Simulation summary

Task: estimate the r²SCAN result for Ca on Zr's site next to Ta on Zr's site in monoclinic ZrO2 in P21/c (charge -1) (remark: such values missed their lab check).
Answer: initial-state O 1s binding-energy shift from the perfect crystal (one atom 3.0 Å from the defect's centre, the highest in value of 3 sorts there) -0.16 eV, initial-state O 1s binding-energy shift from the perfect crystal (one atom 3.1 Å from the defect's centre) -0.54 eV, initial-state O 1s binding-energy shift from the perfect crystal (one atom 3.2 Å from the defect's centre) 0.19 eV, initial-state O 1s binding-energy shift from the perfect crystal (one atom 3.6 Å from the defect's centre) 0.19 eV, initial-state O 1s binding-energy shift from the perfect crystal (one atom 3.9 Å from the defect's centre) -0.57 eV and initial-state O 1s binding-energy shift from the perfect crystal (one atom 4.1 Å from the defect's centre) -0.03 eV

Q: What does r²SCAN give for N on O's site next to Ti on Hf's site in monoclinic HfO2 in P21/c (charge +3, on the O site with 3 Hf at 2.04 to 2.14 Å) (remark: such values missed their lab check)?
A: The initial-state O 1s binding-energy shift from the perfect crystal (one atom 3.2 Å from the defect's centre, the higher in value of 2 sorts there) is 0.90 eV, the initial-state O 1s binding-energy shift from the perfect crystal (mean over 2 atoms 3.4 Å from the defect's centre, the lower in value of 2 sorts there) is 0.59 eV, the initial-state O 1s binding-energy shift from the perfect crystal (one atom 3.4 Å from the defect's centre, the higher in value of 2 sorts there) is 0.71 eV and the initial-state O 1s binding-energy shift from the perfect crystal (one atom 4.2 Å from the defect's centre) is 0.96 eV.